{"compound": "Cu substituting for Co at the coincidence interface of Si-terminated CoSi2(111) with Si-terminated 3C-SiC(111)", "system": "one solute atom per 1.10 nm², matched at 9:13 surface cells, rotated by 13.9°, SiC strained by 1.5% and 1.5%", "method": "r²SCAN", "remark": "not checked against measurements; an idealized interface, with no sites tried inside the SiC", "fracture-surface segregation energy of a substitutional solute relative to bulk CoSi2, solute on the CoSi2 side (negative if bound) [eV]": -0.63}